crystal & symmetry & system & method & computed band gap [eV] & experiment \\
\hline
monoclinic RuWHf & P21/m, monoclinic & - & r2SCAN & 0.0 & - \\
orthorhombic YSi2N3 & Pnma, orthorhombic & - & r2SCAN & 1.4 & - \\
orthorhombic Sc3GdO6 & Pnma, orthorhombic & - & r2SCAN & 4.1 & - \\
R-niobia & C2/m, monoclinic & spin polarization neglected & r2SCAN+rVV10 & 2.7 & Nb2O5 (amorphous): band gap = 3.4 eV \\